3C-SiC in F-43m, #216, Na substituting for Si, neutral defect with 3 unpaired electrons, concentration 1 × 10²⁰ cm⁻³ by PBEsol (partly with r²SCAN force constants) + T-matrix and Boltzmann transport (remark: the same calculation in r2SCAN missed its lab check; leaves out scattering by the defect's spin or reorientation; may not be converged in the phonon mesh; the change in the bonds probably reaches beyond the atoms calculated; from a small supercell, whose images affect the defect strongly) -> lattice thermal conductivity at 300 K (with only the defect's mass change) 467 W/(m K), lattice thermal conductivity at 300 K (with only the defect's force-constant change) 198 W/(m K)